DFT results

r2SCAN gives Zr4SeS [C2/m] an average nearest-neighbor distance around S (CN = 6) of 2.690 Å.
r2SCAN gives Sc2C3N6 [C2/m] a reflectivity at 589 nm of 19.78 %, a real part of the complex refractive index at 589 nm of 2.602, an imaginary part of the refractive index at 589 nm of 0.000, a real part of the complex refractive index at 193 nm of 1.532 and an imaginary part of the refractive index at 193 nm of 1.282.
r2SCAN-L gives Ti4Ni3Pt3 [Amm2] (1 + 1 superlattice) (remark: doubtful: it includes the strain energy of another functional's geometry) a formation enthalpy of -0.64 eV/atom.
r2SCAN predicts that Rh2SnSiS2 [P21] (2 + 2 superlattice) has a cell volume per atom of 17.2 A^3/atom.
r2SCAN gives the Ti-Nb-Al compound TiNbAl$_2$ [P4/mmm, #123] (3 + 3 superlattice) a cell volume per atom of 16.4 A^3/atom.
r2SCAN gives yttrium lutetium bismuth oxide (YLuBiO$_2$) [Cmmm, #65] (1 + 1 superlattice) a cell volume per atom of 19.7 A^3/atom.
PBEsol gives ordered Hf$_{0.5}$Zr$_{0.5}$Ge$_2$ [Amm2, #38] (1 + 1 superlattice) a density of states within about 0.4 eV of the Fermi energy of 0.289 states/eV per atom.
HSE06 gives AgAl2S3Br [Cm] a calculated E$_{gap}$ of 3.32 eV.
MACE-MPA-0 (machine-learned potential) predicts that CrTi2HfC2N2 [Cm] (2 + 2 superlattice) has a Debye characteristic temperature from elastic data of 662.3 K.
r2SCAN+D3(BJ) predicts that Zr2Ti2TeSSe6 [#6] (2/2 superlattice) has a formation enthalpy of -1.38 eV/atom.
TPSS predicts that the V-Fe-Ni-Pt compound VFeNiPt [P4/mmm, #123] (1 + 1 superlattice) (remark: doubtful) has a density of states within about 0.4 eV of the Fermi energy of 0.690 states/eV per atom, a spin polarization near E$_F$ of -79.26 % and a largest single-site spin moment (m$_{max}$) of 2.540 μ_B.
PET-OMAD-S (machine-learned potential) gives RbScSeS [Pc, #7] (2 + 2 superlattice) a bulk modulus B$_0$ of 44 GPa.
r2SCAN predicts that BaSrCaSnO [Pmm2, #25] (2 + 2 superlattice) has an average nearest-neighbor distance around Ca (CN = 2) of 2.489 Å.
r2SCAN gives chromium tungsten manganese oxide (CrWMn$_2$O$_8$) [Amm2, #38] (1 + 1 superlattice) (remark: doubtful) a hole effective mass m$_h$* harmonically averaged over directions of 1.772 m_0.
vdW-DF-cx gives the Ba-Au-Ga-Sn compound Ba$_2$Au$_2$GaSn [Pmc2$_1$, #26] (1 + 1 superlattice) a density of states within about 0.4 eV of the Fermi energy of 0.602 states/eV per atom.
PET-MAD-S 1.6 (machine-learned potential) predicts that the Nb-Ag-Ir-Cu compound NbAgIrCu [Pmmm, #47] has a cell volume per atom of 15.4 A^3/atom.